First-principles data

the HF/α-Al<sub>2</sub>O<sub>3</sub>(0001) adsorption system (5.1 molecules nm⁻², initially clean surface) (in-plane supercell area: 1.37 nm2) was studied in r²SCAN+rVV10 (remark: a rebuilt layer, which a real surface needn't reach), where its mean net atomic charge (Bader) of added H with 1 O neighbours equals 0.62 e and its d_H-O (avg.), added H bound to 1 O equals 0.968 angstrom.